| Crystal | Symmetry | System | Functional | Remark | Result |
|---|---|---|---|---|---|
| Ge replacing Ga, plus added H, near the interface of an amorphous Al2O3 layer on amorphous InGaZnO4 | - | depth in a-InGaZnO4 = 2.2 Å, relative to interface 1 | HISS | one site in one model; shallow levels aren't counted | stable charge state across the a-InGaZnO4 band gap 2 e |
| face-centered cubic Al | - | Mg substitutional | r2SCAN meta-GGA | the same calculation in PBEsol missed its lab check | triply degenerate eigenvalue of the elastic dipole tensor (> 0 for dilatation of the crystal) 3.0 eV |
| gaseous Si(O)Me2 | - | name: dimethyloxosilicon | binary-encounter-Bethe (BEB) theory on Hartree-Fock orbitals with an ωB97M-V threshold | not checked against measurements | electron-impact TICS at 70 eV 9.95 Å²; electron-impact TICS at 100 eV 9.78 Å²; electron-impact TICS at 200 eV 7.85 Å²; electron-impact TICS at 500 eV 4.63 Å²; electron-impact TICS at 1000 eV 2.81 Å² |
| splitting of the PF adsorbate into fluorine and phosphorus adatoms on the silicon-terminated (011) face of IrSi (unit-cell edges b < a < c) | - | - | optB88-vdW//rev-vdW-DF2 | not checked against measurements | surface reaction energy ΔE, each adsorbate in its own cell -0.77 eV |
| otherwise H-covered Si(001)-2×1 | - | band of the rock of GeH3 bonded to Ge (2 modes per cell) at the reacting site before the step GeH3* → GeH* + H2(g) (at the two atoms of one dimer (Ge-GeH3 and Ge-H)), 2.4 nm² cell | rev-vdW-DF2 | not checked against measurements | infrared band strength per cell for out-of-plane polarisation 1.3 km/mol |
| bare TiSi2(001) in the C54 phase | - | tricarbonyl(trimethylenemethane)ruthenium adsorbed on a full inhibitor layer of butanethiol (bound by BuSH → C4H9S* + H*; 5.1 per nm²), less one molecule per cell,, 1.57 nm² supercell, gas pressure 10 Pa | transition-state theory on r²SCAN+rVV10 | not checked against measurements; the slab has a lower form; with estimated vibrations | log10 θ_mol,eq (fractional, non-reactive) at 250 °C -8.8 |
| GaAs(110) with one OH adsorbed at each top-layer Ga site and one H at each top-layer As site | - | N atom (in C6H18HfN3; bonded to 2 C and Hf; accepting an H bond from O; one of 3 alike) of the adsorbed product of the step O-H* + Hf(NMe2)4 → O-Hf(NMe2)3* + HNMe2, surface coverage 0.74 nm⁻² | r²SCAN ΔSCF on r²SCAN+rVV10 geometries | its lab check passed, but had no case like this; the surface is metastable, as it has a lower form; the product may have lower forms | N 1s XPS binding energy referred to the vacuum level of the surface before adsorption and calibrated to a single measured peak 402.38 eV |
| a free neutral Zr atom | - | lowest spin-unrestricted state found | scalar-relativistic ωB97M-V | - | net number of unpaired spins 2 |
| one N atom replacing one O atom in a-InGaZnO4 at a reduced density of 4.75 g/cm³ | - | O site originally coordinated by three Zn at 1.95, 2.00 and 2.05 Å and one In at 2.06 Å | r2SCAN meta-GGA | a learned potential made the glass; not checked against measurements, and a related check on crystals missed; one site in one model | reaction energy ΔE for V_O (charge 0) + ½N2 → filled site (charge -1) with E_F at the conduction band minimum (negative if favourable) 1.03 eV; reaction energy ΔE for V_O (charge +2) + ½N2 → filled site (charge -1) with E_F at the conduction band minimum (negative if favourable) 1.06 eV |
| amorphous indium gallium zinc oxide (In:Ga:Zn = 2:1:3 in atomic ratio) with interstitial hydrogen | - | realization no. 5 of the 162-atom cell | DD-PBE0 + transition-state theory with r²SCAN prefactors | a learned potential made the glass; the activation energy is too high, to judge by measurements | activation energy for defect diffusion (charge +1, 100–400 °C) 1.51 eV; log10 of the Arrhenius prefactor of the diffusivity in cm²/s for charge +1 between 100 and 400 °C -1.0 |
| Mo3 Si1 | No. 223 | (210) face, outer planes as cut: Si/Mo/Mo4Si/Mo at depths of 0.0/0.5/1.1/1.6 Å | r²SCAN+rVV10//rev-vdW-DF2 | not checked against measurements | WF 4.56 eV |
| monoclinic HfO2 | - | Br-on-O substitution, O site with Hf coordination number 3 and average bond distance 2.08 Å, supercell moment 1 μB for charge +2, 0 μB for charge +1 | HISS | it has rearranged away from the named sites; one charge is never the lowest (negative U); such values missed their lab check | E_em for electron capture at q = +2 (vertical, if radiative) 3.95 eV |